Simulation summary

HSE06 predicts that Cu3AsSe2S2 in Cmm2 has a calculated bandgap of 0.00 eV. Experimentally, unstrained MgSiN2 (Pna21) has a band gap of 5.6 eV (X-ray emission and absorption). HSE06@PBE gives orthorhombic MgSiN2 in Pna21 (+3.6% shear strain between [001] and [010]) a calculated bandgap of 5.42 eV. revTPSS gives orthorhombic VNbO₄ in Cmmm (+1.5% uniaxial strain along [001]) a calculated bandgap of 0.00 eV. GW (G0W0 from PBE) gives cubic lithium sulfide a calculated bandgap of 5.17 eV.